DFT results

Formula  Symmetry  Case  Method  Change of the net moment by a vacancy [μB]
orthorhombic Ca$_{4}$PtGa$_{3}$  Amm2  neutral point defect Vac$_\text{Ca}$  r2SCAN meta-GGA  0.00
hexagonal KZnAs  P6$_{3}$/mmc  neutral point defect Vac$_\text{Zn}$  r2SCAN meta-GGA  0.00
triclinic Li$_{2}$Zn$_{2}$Mo$_{3}$O$_{12}$  P$\bar{1}$  neutral point defect Vac$_\text{Zn}$  r2SCAN+U  0.00
monoclinic silver(II) oxide  -  neutral point defect Vac$_\text{Ag}$  r2SCAN meta-GGA  0.00
Nb3GaN  Cmcm  neutral N vacancy  r2SCANh  0.00
rhombohedral Nb$_{2}$VC$_{2}$  R$\bar{3}$m  neutral point defect Va$_\text{C}$  r2SCAN meta-GGA  0.00
cubic Sc$_{3}$ZrN$_{3}$  I$\bar{4}$3m  neutral point defect Vac$_\text{N}$  r2SCAN meta-GGA  0.00
monoclinic AuBiSb  C2  neutral point defect Vac$_\text{Bi}$  r2SCAN+rVV10  0.00